DFT results

Calculations on tungsten hopping between interstitial positions in m-hafnium dioxide (path: the lowest for long-range travel along one line, charge +2) with r²SCAN (remark: a change of spin could lower the barrier; a rival form or path lies close; a doubtful electronic state; not checked against measurements) yield an activation volume for migration (positive when the barrier increases with pressure) of 4.2 Å³, a dE_m/dε for in-plane biaxial strain, (001) plane (ε > 0 in tension) of -198 meV/% and a dE_m/dε (uniaxial stress ∥ [100], tensile ε > 0) of -2 meV/%.